DFT results

Task: estimate the vdW-DF-cx result for As1 Bi1 Se3 (P2₁/c, No. 14).
Answer: formation energy per atom -0.20 eV per atom

Task: estimate the r2SCAN result for Co1 Fe5 Ga2 (Pbam, No. 55).
Answer: formation energy per atom -0.13 eV per atom

Task: estimate the HSE06 result for Be6Ga8AlSi6B3N24 (P1).
Answer: theoretical VBM–CBM gap 5.77 eV

Task: estimate the GLLB-SC result for Bi2 K1 Na1 Te4 (R3̄m, No. 166).
Answer: theoretical ΔEg (smallest vertical gap minus band gap, GLLB-SC) 0.28 eV

Task: estimate the HSE06 result for Al6 O24 Pb2 Si6 Sn1 (P3̄, No. 147).
Answer: theoretical VBM–CBM gap 5.12 eV

Task: estimate the r2SCAN result for Au1 B8 Fe8 (Immm, No. 71).
Answer: shear elastic modulus 144 GPa and Young's modulus (Y) 360 GPa

Task: estimate the r2SCAN+rVV10 result for AgZnGaTe3 (C2221).
Answer: density ρ 5.89 g/cm³, energy above the convex hull of competing phases 8 meV per atom and E_coh per atom 2.94 eV per atom

Q: What does r2SCAN give for Al1 B12 C6 N10 (Amm2, No. 38)?
A: The bulk modulus is 119 GPa.

Task: estimate the r2SCAN+rVV10 result for FePt5I12 (I-4m2).
Answer: density ρ 6.48 g/cm³, energy above the convex hull of competing phases 171 meV per atom and E_coh per atom 2.99 eV per atom

Q: What does r2SCAN give for Cs2SrO2 (R-3m)?
A: The bulk modulus is 17 GPa.

Task: estimate the G₀W₀@r2SCAN (with r2SCAN's spin-orbit coupling added) result for I4 Li1 Tl1 (I4̄, No. 82).
Answer: theoretical direct QP gap (G₀W₀+SOC) 2.57 eV and theoretical G₀W₀+SOC gap difference Eg(direct) − Eg(fundamental) 0.00 eV

Task: estimate the r2SCAN+rVV10 result for Ag5 Te4 Y1 (C2/c, No. 15).
Answer: magnetization M 0.00 Bohr magnetons per atom